Computed values

r²SCAN+rVV10 gives C12H12CdCl2N2 in C2/c, No. 15 a field gradient Vzz (N) of -7.69 ×10²¹ V/m², a field gradient's asymmetry (N) of 0.17, a quadrupole coupling size (N) of 3.80 MHz, a highest NQR line (N) of 3.01 MHz, a field gradient Vzz (Cd) of 8.13 ×10²¹ V/m² and a field gradient's asymmetry (Cd) of 0.29.
r²SCAN gives Ba2PdAgAl6 in R-3m, No. 166 a field gradient Vzz (Ba) of -11.0 ×10²¹ V/m², a field gradient's asymmetry (Ba) of 0.00, a quadrupole coupling size (Ba) of 62.7 MHz, a highest NQR line (Ba) of 31.3 MHz, a field gradient Vzz (Pd) of 0.24 ×10²¹ V/m² and a field gradient's asymmetry (Pd) of 0.00.